Simulation summary

Within DFT (r2SCAN), Pd₁₂In₃Sb (P4/mmm, tetragonal) is found to have an ε_2 at 3 eV excluding the intraband (Drude) term of 11 and an ε_2 at 5 eV excluding the intraband (Drude) term of 5.4.
La₂PtSi₂ (C2/m, monoclinic) was studied in DFT (r2SCAN), where its ΔH_f equals -1.06 eV per atom.
Tl₃Ac₂SbTe₆ (C2/m, monoclinic) was studied in r2SCAN+rVV10, where its energy above the ground-state hull equals 49 meV atom⁻¹, its atomisation energy per atom equals 3.66 eV per atom, its ρ equals 7.18 g cm⁻³ and its SOC-corrected formation energy equals -0.904 eV per atom.
Within DFT (r2SCAN), Ni2Pt (Pnma) is found to have a ΔH_f of -0.08 eV per atom.
Sc₅Cu₄In (P4/mmm, tetragonal) was studied in DFT (r2SCAN), where its computed E_g equals 0.00 eV.
Mg3Ir2Ga9 (Immm) was studied in DFT (r2SCAN), where its density of states at the Fermi level with spin-orbit coupling equals 0.24 per eV per atom.
Within DFT (r2SCAN), CaAg₂Ga₄ (C2/m, monoclinic) is found to have a volume per atom of 19.1 A^3/atom.
Ba4Pd3Cu (Pmm2) was studied in DFT (r2SCAN), where its elastic stiffness constant C44 equals 17.5 GPa, its elastic stiffness constant C55 equals 14.1 GPa and its elastic stiffness constant C66 equals 15.5 GPa.
BaZnPb (P63/mmc) was studied in DFT (r2SCAN) (remark: metallic, and in good metals electrons carry most of the heat), where its K/μ equals 1.36, its P-wave velocity V_P equals 3.14 km/s, its v_t equals 1.91 km/s, its Debye velocity equals 2.12 km/s, its Debye temperature equals 196 K and its minimum lattice contribution to the thermal conductivity equals 0.38 W m⁻¹ K⁻¹.
Gd₄O₄Se₃ (Amm2, orthorhombic) was studied in DFT (r2SCAN), where its energy above the ground-state hull equals 0.0 meV atom⁻¹, its atomisation energy per atom equals 6.23 eV per atom and its ρ equals 7.52 g cm⁻³. Experimentally, Gd4O4Se3 (phase not stated) has a density of 7.5 g/cm³ (X-ray density).
ScCuZn₃ (P2₁/m, monoclinic) was studied in DFT (r2SCAN), where its Sc 3d orbital occupancy per atom equals 2.2, its scandium 3d band centre (filled states only, Fermi level at zero) equals -1.75 eV, its Cu 3d orbital occupancy per atom equals 9.8, its copper 3d band centre (filled states only, Fermi level at zero) equals -3.20 eV, its Zn 3d orbital occupancy per atom equals 10 and its zinc 3d band centre (filled states only, Fermi level at zero) equals -7.61 eV.
Within r2SCAN with spin–orbit coupling, Ni2In-type CaF₂ is found to have a r2SCAN+SOC band gap of 6.94 eV. In the lab, CaF2 (Fm-3m) shows a band gap of 12.2 eV.
Within DFT (r2SCAN), RuIn₂ (P4/mmm, tetragonal) is found to have an ε_2 at 0.5 eV excluding the intraband (Drude) term of 15, an ε_2 at 0.75 eV excluding the intraband (Drude) term of 7.4, an ε_2 at 1 eV excluding the intraband (Drude) term of 4.4, an ε_2 at 1.25 eV excluding the intraband (Drude) term of 4.2, an ε_2 at 1.5 eV excluding the intraband (Drude) term of 5.1 and an ε_2 at 2 eV excluding the intraband (Drude) term of 5.5.
TiMoZn₆ (P4/mmm, tetragonal) was studied in DFT (r2SCAN), where its plasma energy equals 3.90 eV, its rms electron group velocity at E_F equals 4.83 ×10⁵ m/s, its λ × ρ_0 equals 16.7 ×10⁻¹⁶ Ω m², its smallest principal plasma frequency equals 3.27 eV, its plasma frequency along the direction where it is highest equals 4.18 eV and its ρλ product along the best axis equals 13.9 ×10⁻¹⁶ Ω m².
CsH₂PO₃Se (Cm, monoclinic) was studied in r2SCAN with spin–orbit coupling, where its VB spin splitting equals 0.00 meV and its magnitude of the conduction-band spin splitting equals 0.00 meV.
Fe(SeO₄)F (C2/c, monoclinic) was studied in r2SCAN+U, where its Fe 3d orbital occupancy per atom equals 5.6, its iron 3d band centre (filled states only, valence band top at zero) equals -5.59 eV, its Se 4p orbital occupancy per atom equals 1.4, its selenium 4p band centre (filled states only, valence band top at zero) equals -5.45 eV, its O 2p orbital occupancy per atom equals 4.9 and its oxygen 2p band centre (filled states only, valence band top at zero) equals -2.31 eV.
Within DFT (r2SCAN), Sr₂MgPd₄Al₃ (P4̄m2, tetragonal) is found to have a bare conduction-electron plasma energy E_p of 4.93 eV, a lowest unscreened intraband plasma energy over electric-field directions of 4.08 eV, a lowest volume plasmon energy E_p of 11.46 eV, a plasmonic FOM (−Re ε/Im ε) at 633 nm of 1.2, a solar-weighted absorptance of an optically thick sample of 27 % and a visible light transmittance of a 10 nm film of 41 %.
C₁₀H₂₄Br₆Ga₂P₂ (P1̄, triclinic) was studied in r2SCAN+rVV10, where its energy above the ground-state hull equals 3 meV atom⁻¹, its atomisation energy per atom equals 3.88 eV per atom and its ρ equals 2.44 g cm⁻³.
Within r2SCAN with spin–orbit coupling, AlCrV₂O₆ (R3, rhombohedral) is found to have an orbital magnetic moment of chromium with spins along c of -0.024 Bohr magnetons and a m_orb(Cr) for M ∥ a of -0.023 Bohr magnetons.
SO₃ (Ama2, orthorhombic) was studied in r2SCAN+rVV10, where its mean atoms-in-molecules (AIM) basin volume for S equals 4.2 Å³ and its mean atoms-in-molecules (AIM) basin volume for O equals 15.4 Å³.
Within DFT (r2SCAN), TiCoAl2 (P4/mmm) is found to have a ΔH_f of -0.47 eV per atom.
MoMn₂GeN (P4/mmm, tetragonal) was studied in DFT (r2SCAN), where its ΔH_f equals -0.27 eV per atom.
Within DFT (r2SCAN), Zr₃IrAu₂Zn₃ (P6̄2m, hexagonal) is found to have a Zr 4d orbital occupancy per atom of 3.3, a zirconium 4d band centre (filled states only, Fermi level at zero) of -2.29 eV, an Ir 5d orbital occupancy per atom of 8.2, an iridium 5d band centre (filled states only, Fermi level at zero) of -2.86 eV, an Au 5d orbital occupancy per atom of 9.5 and a gold 5d band centre (filled states only, Fermi level at zero) of -5.54 eV.
V₂CSb (R3̄m, rhombohedral) was studied in DFT (r2SCAN), where its d_NN(V–C) equals 2.06 Å and its d_NN(V–Sb) equals 2.88 Å.
Within DFT (r2SCAN), MgBeO₂ (Pna2₁, orthorhombic) is found to have an electron effective mass for density of states calculations of 0.44 m_e, a conduction band effective density of states N_c at 300 K of 7.2e+18 cm^-3, an energy separation between the two lowest conduction bands of 3.07 eV, a hole effective mass m_p* of 1.5 m_e, a hole DOS mass m_dh of 2.3 m_e and a 300 K effective density of valence-band states N_V of 8.7e+19 cm^-3.
Sc4MgAg2Zn (R-3m) was studied in DFT (r2SCAN), where its B_0 equals 76 GPa.
Within DFT (r2SCAN), MgNi₅P₂ (Immm, orthorhombic) is found to have an elastic stiffness constant C11 of 211 GPa, an elastic stiffness constant C12 of 115 GPa, an elastic stiffness constant C13 of 128 GPa, an elastic stiffness constant C22 of 353 GPa, an elastic stiffness constant C23 of 126 GPa and an elastic stiffness constant C33 of 212 GPa.
MnRuSb₆ (C2/m, monoclinic) was studied in r2SCAN+rVV10, where its magnetic moment per atom equals 0.38 μ_B/atom.
TaNi₄Au (F4̄3m, cubic) was studied in DFT (r2SCAN), where its bare conduction-electron plasma energy E_p equals 2.89 eV, its lowest volume plasmon energy E_p equals 10.34 eV, its plasmonic FOM (−Re ε/Im ε) at 633 nm equals 0.40, its solar-weighted absorptance of an optically thick sample equals 37 %, its visible light transmittance of a 10 nm film equals 24 % and its absorptive part ε_2 of the interband dielectric function averaged from 800 to 2500 nm equals 65.
Within DFT (r2SCAN), ZrPd3Au3 (P63/m) is found to have a colour parameter L* of 80, a CIE a* of 1, a yellowness (b*) of 5 and a C* value in CIELAB color space of 5.
La₅MgCo₂ (Immm, orthorhombic) was studied in DFT (r2SCAN), where its principal component of the electric field gradient at the magnesium site equals 0.80 ×10²¹ V/m², its EFG asymmetry parameter η at the Mg site equals 0.85, its Mg quadrupolar coupling constant C_Q (absolute value) equals 3.83 MHz, its highest pure quadrupole resonance frequency of magnesium equals 1.04 MHz, its principal component of the electric field gradient at the cobalt site equals 1.93 ×10²¹ V/m² and its EFG asymmetry parameter η at the Co site equals 0.02.
RbCuSe₄ (P2₁2₁2₁, orthorhombic) was studied in r2SCAN+rVV10, where its principal component of the electric field gradient at the rubidium site equals -2.40 ×10²¹ V/m², its EFG asymmetry parameter η at the Rb site equals 0.45, its Rb quadrupolar coupling constant C_Q (absolute value) equals 7.76 MHz, its highest pure quadrupole resonance frequency of rubidium equals 4.01 MHz, its principal component of the electric field gradient at the copper site equals -2.41 ×10²¹ V/m² and its EFG asymmetry parameter η at the Cu site equals 0.48.